First-principles data

| formula | space group | system | functional | remark | result |
|---|---|---|---|---|---|
| TiFe2Cd | P4/mmm | - | r2SCAN meta-GGA | doubtful: it relaxed to a cell whose proportions differ from the given one's by over 8% | Poisson's ratio (Hill) 0.324; speed of sound (longitudinal, polycrystalline) 4.744 km s⁻¹; polycrystalline transverse sound velocity 2.419 km s⁻¹; Debye characteristic temperature from elastic data 326.5 K |
| GeBiS | C2/m | - | MS0 | - | electronic density of states near the Fermi level (within about 0.2 eV) 0.153 states/eV per atom |
| Cu2CoCl4 | I-42m | - | HSE06 hybrid DFT | - | enthalpy of formation -0.93 eV per atom |
| MgCo4In3 | P4/mmm | - | TM | - | electronic density of states near the Fermi level (within about 0.2 eV) 0.431 states/eV per atom |
| CaNiGa6 | P4/mmm | - | DFT (PBEsol) | - | electronic density of states near the Fermi level (within about 0.2 eV) 0.279 states/eV per atom; G_H 35.99 GPa; Hill-averaged Young's modulus 93.54 GPa; elastic stiffness c11 131.0 GPa; elastic stiffness c12 34.56 GPa; elastic stiffness c13 60.61 GPa |
| Cd7ZnS6Se2 | P3m1 | - | SevenNet-0 (machine-learned potential) | - | enthalpy of formation -0.65 eV per atom |
| ScPt2Pb | Cmcm | - | MACE-MPA-0 (machine-learned potential) | - | enthalpy of formation -0.78 eV per atom |
| cesium sodium scandium chloride | P4/mmm | P4/mmm order with 67% unlike pairs | HSE06 hybrid DFT | - | relative energy vs. Fm-3m ordering 36.73 meV atom⁻¹ |
| Ba4SO3 | P-43m | - | MACE-MPA-0 (machine-learned potential) | - | atomic volume 30.3 Å^3/atom |
| Fe4Ge | I4/m | spins parallel | DFT (PBEsol) | - | electronic density of states near the Fermi level (within about 0.4 eV) 0.820 states/eV per atom; degree of spin polarisation around E_F 3.54 %; maximum atom-resolved spin moment 2.086 μB |
| NbVB6 | Cm | - | DFT (PBEsol) | without LO-TO splitting | maximum zone-center phonon frequency (no LO-TO splitting) 851 cm^-1 |
| TaPCl | Cm | +1% biaxial strain in the (001) plane | vdW-DF-C09 | - | atomic volume 18.8 Å^3/atom |